| crystal | space group | system | theory | remark | result |
|---|---|---|---|---|---|
| β-Si3N4 | #176 | Al_Si–V_N, charge 0, on the N site with 3 Si at 1.73 Å, atom: Al with 3 N at 1.81 Å, part of the defect | HSE06 ΔSCF on r2SCAN geometries | such values missed their lab check, which had only other elements | core-level Al 2p binding-energy shift (relative to Al on Si's site at charge -1) 1.36 eV |
| amorphous Al2O3 on SnO(001) | - | Al atom (bonded to 4 O at 1.70 to 1.86 Å; 1.6 Å into the amorphous Al2O3 from the interface) in a stack | r2SCAN ΔSCF on HSE06+D3(BJ) geometries | atoms' shifts narrowly missed their lab check; one small model of the interface; the frozen core made Al's shifts 12% off in test molecules | core-level Al 2p binding-energy shift (relative to the mean line inside the amorphous Al2O3) -0.24 eV |
| AlN | - | N_Al center, charge +2, atom: Al with 4 N at 1.85 to 2.05 Å, 3.1 Å from the defect | HSE06 ΔSCF on r2SCAN geometries | such values missed their lab check, which had only other elements | core-level Al 2p binding-energy shift (relative to the perfect crystal) 1.26 eV |
| sapphire (Al2O3) | - | H_i–H_i, charge +2, atom: Al with 6 O at 1.80 to 2.02 Å, part of the defect | r2SCAN ΔSCF | such values missed their lab check, which had only other elements | core-level Al 2p binding-energy shift (relative to the perfect crystal) 1.03 eV; initial-state part of the Al 2p shift (relative to the perfect crystal) 1.10 eV; final-state (screening) part of the Al 2p shift (relative to the perfect crystal) -0.07 eV |
| a-Al2O3/a-SiO2 stack | - | Al atom (bonded to 1 H at 1.62 Å and 4 O at 1.74 to 1.94 Å; bonded to the added H; 1.2 Å into the amorphous Al2O3 from the interface) at interstitial H (charge -1; 0.5 Å into the amorphous Al2O3 from the interface) in a stack | HSE06 ΔSCF | atoms' shifts narrowly missed their lab check; one small model of the interface; includes a wider rearrangement of the stack; the frozen core made Al's shifts 12% off in test molecules | core-level Al 2p binding-energy shift (relative to the same atom without the defect) -1.02 eV |
| a-Al2O3/a-InGaZnO4 stack | - | Al atom (bonded to 4 O at 1.78 to 1.83 Å; 2.2 Å from the defect's centre; 1.2 Å into the amorphous Al2O3 from the interface) at an O vacancy (charge +2; 0.4 Å into the amorphous Al2O3 from the interface) in a stack | PBEsol ΔSCF on HSE06 geometries | atoms' shifts narrowly missed their lab check; one small model of the interface; includes a wider rearrangement of the stack; atoms move off their sites; the frozen core made Al's shifts 12% off in test molecules | core-level Al 2p binding-energy shift (relative to the mean line inside the amorphous Al2O3 without the defect) 0.63 eV; initial-state part of the Al 2p shift (relative to the mean line inside the amorphous Al2O3 without the defect) 0.86 eV; final-state (screening) part of the Al 2p shift (relative to the mean line inside the amorphous Al2O3 without the defect) -0.23 eV |
| amorphous HfO2 on amorphous Al2O3 | - | Al atom (bonded to 4 O at 1.69 to 1.83 Å; 5.2 Å into the amorphous Al2O3 from the interface) in a stack | r2SCAN ΔSCF on HSE06 geometries | atoms' shifts narrowly missed their lab check; one small model of the interface; the frozen core made Al's shifts 12% off in test molecules | core-level Al 2p binding-energy shift (relative to the mean line inside the amorphous Al2O3) 0.24 eV |
| amorphous Al2O3 on amorphous InGaZn4O7 | - | Al atom (bonded to 5 O at 1.80 to 2.10 Å; 4.1 Å from the defect's centre; 3.1 Å into the amorphous Al2O3 from the interface) at an O vacancy with added 2 H (charge +4; 0.3 Å into the amorphous InGaZn4O7 from the interface) in a stack | HSE06 ΔSCF | atoms' shifts narrowly missed their lab check; one small model of the interface; includes a wider rearrangement of the stack; atoms move off their sites; the passivant doesn't stay bonded at the defect; the frozen core made Al's shifts 12% off in test molecules | core-level Al 2p binding-energy shift (relative to the same atom without the defect) 1.85 eV |
| 4H-SiC(0001) with an overlayer of Al2O3 | - | Al atom (bonded to 4 O at 1.77 to 1.89 Å; 3.1 Å into the amorphous Al2O3 from the interface at the Si face (0001) of 4H-SiC) in a stack | r2SCAN ΔSCF on HSE06 geometries | atoms' shifts narrowly missed their lab check; one small model of the interface; the frozen core made Al's shifts 12% off in test molecules | core-level Al 2p binding-energy shift (relative to the mean line inside the amorphous Al2O3) -0.42 eV |
| GaN | - | Al_Ga–F_i, charge +1, atom: Al with 1 F at 1.79 Å and 3 N at 1.85 to 1.87 Å, part of the defect | r2SCAN ΔSCF | such values missed their lab check, which had only other elements | core-level Al 2p binding-energy shift (relative to Al on Ga's site at charge 0) 1.03 eV; initial-state part of the Al 2p shift (relative to Al on Ga's site at charge 0) 0.99 eV; final-state (screening) part of the Al 2p shift (relative to Al on Ga's site at charge 0) 0.04 eV |
| o-Hf0.5Zr0.5O2(100) on a-Al2O3 | - | Al atom (bonded to 4 O at 1.76 to 1.83 Å; 3.3 Å from the defect's centre; 3.8 Å into the amorphous Al2O3 from the interface) at interstitial H (charge +1; 1.5 Å into the amorphous Al2O3 from the interface) in a stack | r2SCAN ΔSCF on HSE06 geometries | atoms' shifts narrowly missed their lab check; one small model of the interface; the alloy is an ordered stand-in; the frozen core made Al's shifts 12% off in test molecules | core-level Al 2p binding-energy shift (relative to the mean line inside the amorphous Al2O3 without the defect) 0.18 eV |
| Al2O3 on Si(001) with an interfacial SiO2 layer | - | Al atom (bonded to 5 O at 1.73 to 2.13 Å; 0.2 Å into the amorphous SiO2 from the SiO2/Al2O3 interface nearest the channel's lower face) in a stack | r2SCAN ΔSCF on HSE06 geometries | atoms' shifts narrowly missed their lab check; one small model of the interface; the frozen core made Al's shifts 12% off in test molecules; includes this model's interface dipole | core-level Al 2p binding-energy shift (relative to the mean line inside the amorphous Al2O3) 0.09 eV |